Simulation summary

Crystal, Case, Method, Remark, "log10 of the net rate per site in s⁻¹ at 150 °C, ignoring competing reactions", "log10 of the net rate per site in s⁻¹ at 250 °C, ignoring competing reactions", "log10 of the net rate per site in s⁻¹ at 350 °C, ignoring competing reactions"
a-HfO2 (6.7 OH/nm²), "reaction O-H* + HfCp2Cl2 → O-Hf(C5H5)2Cl* + HCl (HfCp2Cl2 = dichlorobis(cyclopentadienyl)hafnium) at a full inhibitor layer of aniline (bound by aniline + OH* → C6H6N* + H2O; 4.2 per nm²), 10 Pa gas pressure, 1.19 nm² cell", transition-state theory on optB88-vdW//r2SCAN+rVV10, "not checked against measurements; from a constrained structure, not a true saddle; one patch of a glass that a learned potential made; the final products' energy is unknown; with estimated vibrations", -45.0, -36.5, -30.7
amorphous Al2O3 with 7.2 OH per nm², "reaction O-H* + AlMe3 → O-AlMe2* + CH4 (AlMe3 = trimethylaluminium) at a full inhibitor layer of (dimethylamino)trimethylsilane (bound by SiMe3(NMe2) + H* → SiC3H9* + C2H7N; 2.7 per nm²), less one molecule per cell,, 1.11 nm² cell, gas at 10 Pa", transition-state theory on rev-vdW-DF2//r2SCAN+rVV10, not checked against measurements; one patch of a glass that a learned potential made; the slab has a lower form; with estimated vibrations, 4.5, 4.4, 4.4
clean Ru(0001), "reaction RuO4 → RuO3* + O* at a full inhibitor layer of butylphosphonic acid (bound by BuPO3H2 → PC4H10O3* + ½ H2; 5.7 per nm²), less one molecule per cell,, 10 Pa gas pressure, 1.57 nm² cell", transition-state theory on r2SCAN+rVV10, "not checked against measurements; from a constrained structure, not a true saddle; other bonds change too; the adsorbed precursor is ionized, so this holds only at about one per cell; the rate leaves out the wait in a deeper state, so may be far too fast; the reference layer relaxed to a lower form; the top may be a constrained point on the way into the layer; with estimated vibrations", 4.3, 4.3, 4.2
amorphous SiO2 with 4.1 OH per nm², "reaction Mo(CO)6 → Mo(CO)5* + CO at a full inhibitor layer of butyl(dimethylamino)dimethylsilane (bound by SiMe2(nBu)(NMe2) + H* → SiC6H15* + C2H7N; 2.1 per nm²), 1.45 nm² cell, gas at 10 Pa", transition-state theory on rev-vdW-DF2//r2SCAN+rVV10, not checked against measurements; one patch of a glass that a learned potential made; the slab has a lower form; with estimated vibrations, -17.8, -14.5, -12.2